alpha-SnS [Pnma], (110) surface, 5.7 Å film by rev-vdW-DF2 => ionization energy 5.49 eV; vs expt.: SnS (Pnma): ionisation energy 4.71 eV (single crystal, 300 K, XPS)
CoNiSi4 [R-3m] by LDA => density of states within about 0.4 eV of the Fermi level 0.183 states/eV per atom
B<sub>3</sub>N<sub>2</sub>P [Cm], neutral N vacancy (site 3 of 4), 36-atom cell by PBE => computed gap between filled and empty levels 0.000 eV
AlInN<sub>2</sub>(110) [I-42d], 5.0 Å film by PW91 => electron affinity 4.33 eV